Simulation summary

O segregated at the Σ3 (111)[1$\bar{1}$0] symmetric tilt grain boundary in fcc Ir, solute coverage of one atom per 0.77 nm²
functional: DFT (r2SCAN)
remark: this method missed its lab check
segregation energy from a substitutional site in bulk Ir (negative if bound) (most stable site): -0.19 eV

Cl at the coherent Ir(111)/Ru(0001) interface, substituted for Ir at a distance of 3.3 Å from the interface, solute areal density 1/(0.77 nm²), lattice-matched with 1:1 surface cells at a relative rotation of 0°, Ru lattice strained 0.5% and 0.5%
functional: DFT (r2SCAN)
remark: not checked against measurements; an idealized interface, with no sites tried inside the Ru
segregation energy from a substitutional site in bulk Ir (negative if bound): -0.14 eV

oxygen at the coincidence-lattice interface of iridium (111) with the (0001) face of β-phase Si$_3$N$_4$, most compressed Ir site, solute density 1/1.60 nm⁻², coincidence cell 25:3, twist 30°, ε(Si$_3$N$_4$) = 3.2%, 3.2%
functional: DFT (r2SCAN)
remark: not checked against measurements; an idealized interface, with no sites tried inside the Si3N4; the solute relaxes over 1 Å off that site
segregation energy from a substitutional site in bulk Ir (negative if bound): -3.92 eV

S at the coincidence interface between Ir(111) and bcc Ta(110), substituting on the most open Ir site, one solute atom per 0.77 nm², matched at 6:5 surface cells, rotated by 19.5°, Ta strained by 0.8% and -1.3%
functional: DFT (r2SCAN)
remark: not checked against measurements; an idealized interface, with no sites tried inside the Ta
segregation energy from a substitutional site in bulk Ir (negative if bound): -1.16 eV

interfacial Cu in the Ir(111)/Ti-TiN(111) coincidence interface (Ti-terminated TiN), most compressed Ir site, solute density 1/1.02 nm⁻², coincidence cell 16:13, twist 13.9°, ε(TiN) = 0.8%, 0.8%
functional: DFT (r2SCAN)
remark: not checked against measurements; an idealized interface, with no sites tried inside the TiN
segregation energy from a substitutional site in bulk Ir (negative if bound): -0.28 eV

O at the coincidence interface of Ir(111) with two sheets of graphene, a single solute atom per 0.83 nm², 13:16 in-plane cell ratio, misoriented by 13.9°, graphene strained -0.5%/-0.5%
functional: rev-vdW-DF2
remark: not checked against measurements; an idealized interface, with no sites tried inside the graphene
segregation energy from a substitutional site in bulk Ir (negative if bound) (most stable site): -3.57 eV

F at the coincidence interface of Ir(111) with Al-terminated α-Al2O3(0001), one solute atom per 0.77 nm², matched at 3:1 surface cells, rotated by 30°, Al2O3 strained by -1.1% and -1.1%
functional: RPBE
remark: not checked against measurements; an idealized interface, with no sites tried inside the Al2O3; the cell's two interfaces act on each other across the thin layer
segregation energy from a substitutional site in bulk Ir (negative if bound) (most stable site): -2.14 eV

Ti segregant at the O-terminated Ir(111)/SiO$_2$(0001) coincidence interface (SiO$_2$ as α-quartz), areal solute density 1/0.83 nm⁻², commensurate 13:4 surface cells, θ = 13.9°, ε(SiO$_2$) = -0.4%, -0.4%
functional: RPBE
remark: not checked against measurements; an idealized interface, with no sites tried inside the SiO2; the partner has distorted
segregation energy from a substitutional site in bulk Ir (negative if bound) (most stable site): -2.36 eV